Computed values

crystal	theory	remark	formation energy per atom [eV per atom]
amorphous Ge₃₂Sb₂₀S₄₈ (at.%)	r²SCAN+D3	a learned potential made the glass	-0.145
amorphous (SiO₂)₀.₆₉(Ta₂O₅)₀.₁₉(MgO)₀.₁₁₉	DFT-r2SCAN	a learned potential made the glass	-2.919
amorphous Si₀.₅₈Y₀.₂₉Ta₀.₁₃O₁.₅₉N₀.₂₂	DFT-r2SCAN	a learned potential made the glass	-2.912
amorphous As57Te38.7Se4.3	r²SCAN+D3	a learned potential made the glass	0.113
amorphous Si₀.₆₄Sr₀.₂₉Ti₀.₀₇O₁.₀₄N₀.₄₅	DFT-r2SCAN	a learned potential made the glass	-2.462
amorphous Ge₃₂As₂₈Te₁₅.₂Se₂₄.₈ (at.%)	r²SCAN+D3	a learned potential made the glass	-0.007
amorphous Ge₂₄Se₇₆ (at.%)	r²SCAN+D3	a learned potential made the glass	-0.128
amorphous Ga₈Ge₁₃Se₅₂.₁S₂₆.₉ (at.%)	r²SCAN+D3	a learned potential made the glass	-0.164
amorphous Al₀.₄₁Si₀.₃₅La₀.₂₄O₀.₉₄N₀.₄₉	DFT-r2SCAN	a learned potential made the glass	-2.533
amorphous As17Ge5Te78	r²SCAN+D3	a learned potential made the glass	0.101
amorphous Si86Sr9Al5 oxide	DFT-r2SCAN	a learned potential made the glass	-2.946
amorphous Ga₁₁Ge₂₁Te₃₃.₃Se₃₄.₇ (at.%)	r²SCAN+D3	a learned potential made the glass	-0.172
amorphous (SiO₂)₀.₈₉₅(Ta₂O₅)₀.₀₇₇(Y₂O₃)₀.₀₂₈	DFT-r2SCAN	a learned potential made the glass	-2.959
amorphous Sr₀.₅₁Si₀.₄₉O₁.₀₁N₀.₃₂	DFT-r2SCAN	a learned potential made the glass	-2.666
amorphous Si₀.₉₅Ti₀.₀₅O₁.₅₆N₀.₃	DFT-r2SCAN	a learned potential made the glass	-2.556
amorphous Si₁₆As₂₈Se₅₆ (at.%)	r²SCAN+D3	a learned potential made the glass	-0.194
amorphous Si₀.₆₁Mg₀.₂₉Ti₀.₁O₁.₀₂N₀.₄₆	DFT-r2SCAN	a learned potential made the glass	-2.322
amorphous Si₁₅As₁₄Te₇₁ (at.%)	r²SCAN+D3	a learned potential made the glass	0.062
amorphous (SiO₂)₀.₆₂(MgO)₀.₃₁(TiO₂)₀.₀₇	DFT-r2SCAN	a learned potential made the glass	-2.924
amorphous Si81Mg19 oxynitride with 18% N	DFT-r2SCAN	a learned potential made the glass	-2.523
amorphous Ge22As19Si15Se44	r²SCAN+D3	a learned potential made the glass	-0.150
amorphous Si₀.₇₃Y₀.₁₅Al₀.₁₂O₁.₀₃N₀.₅₆	DFT-r2SCAN	a learned potential made the glass	-2.345
amorphous Si67Ta17Y10Al6 oxide	DFT-r2SCAN	a learned potential made the glass	-2.994
amorphous Ge₂₃Sb₁₁Te₆₆ (at.%)	r²SCAN+D3	a learned potential made the glass	0.038
amorphous Ge₂₄Si₁₄Sb₁₇Te₂₂.₅Se₂₂.₅ (at.%)	r²SCAN+D3	a learned potential made the glass	-0.033
amorphous (SiO₂)₀.₇₀₄(Al₂O₃)₀.₂₃₅(TiO₂)₀.₀₆₂	DFT-r2SCAN	a learned potential made the glass	-2.977
amorphous Ga₁₃Ge₃₉Se₄₈ (at.%)	r²SCAN+D3	a learned potential made the glass	-0.220
amorphous Sb24Ge17Si15Se44	r²SCAN+D3	a learned potential made the glass	-0.149
amorphous Si₀.₆₂Y₀.₃₈O₁.₆₈N₀.₀₉	DFT-r2SCAN	a learned potential made the glass	-3.137
amorphous Ge₁₃Si₁₂Se₇₅ (at.%)	r²SCAN+D3	a learned potential made the glass	-0.204
amorphous Si₀.₈₄Al₀.₁₆O₁.₄₂N₀.₃₃	DFT-r2SCAN	a learned potential made the glass	-2.513
amorphous (Y₂O₃)₀.₃₈₄(Al₂O₃)₀.₃₁₂(SiO₂)₀.₂₁₄(La₂O₃)₀.₀₈₉	DFT-r2SCAN	a learned potential made the glass	-3.454